OH-terminated amorphous Al2O3 (7.2 OH nm⁻²), reaction [C4H9O3P]H* + Mo(NtBu)2(NMe2)2 → [C4H9O3P]Mo(NtBu)2(NMe2)* + HNMe2 (Mo(NtBu)2(NMe2)2 = bis(tert-butylimido)bis(dimethylamido)molybdenum) at a full inhibitor layer of butylphosphonic acid (bound by BuPO3H2 + OH* → PC4H10O3* + H2O; 5.4 per nm²), at a gas pressure of 10 Pa, in a 1.11 nm² simulation cell / transition-state theory on rev-vdW-DF2//r2SCAN+rVV10 (remark: not checked against measurements; a chelated product may be lower; crowded by its periodic images; one patch of a glass that a learned potential made; the reference layer relaxed to a lower form; the slab has a lower form; with estimated vibrations) / log10 of net reaction events per site per second at 150 °C, disregarding competing reactions: -9.3 / log10 of net reaction events per site per second at 250 °C, disregarding competing reactions: -8.2 / log10 of net reaction events per site per second at 350 °C, disregarding competing reactions: -7.4